DFT results

compound, case, functional, remark, offset of the solid's Fermi-referenced Hf 4f binding energy from the vacuum-referenced Hf 4f ionization energy of gaseous HfF4 [eV]
"stack of HfO2 (monoclinic, (010) orientation) between TiN(001) electrodes with its oxygen content raised by 3.7 atoms/nm²", Hf atom (bonded to 7 O at 2.16 to 2.30 Å and 1 C at 2.25 Å; bonded to the added C; 3.1 Å into the monoclinic HfO2(010) from the electrode's outer plane) at C on O's site (2.2 Å into the monoclinic HfO2(010) from the electrode's outer plane) in a stack, PBEsol ΔSCF on r²SCAN geometries, atoms' shifts narrowly missed their lab check; one small model of the interface; the oxide's binding energies are probably too high, -8.64
a-HfO2 between two Ti3AlC(001) contacts, "Hf atom (bonded to 5 O at 2.05 to 2.26 Å, 1 Al at 3.07 Å and 1 Ti at 3.16 Å; 2.1 Å into the amorphous HfO2 from the electrode's outer plane) in a stack", LAK ΔSCF on r²SCAN geometries, "atoms' shifts narrowly missed their lab check; one small model of the interface; the stack's own moments are left out; a final state screened by an electron from the metal, up to 1 eV under the poorly screened one; the oxide's binding energies are probably too high", -9.66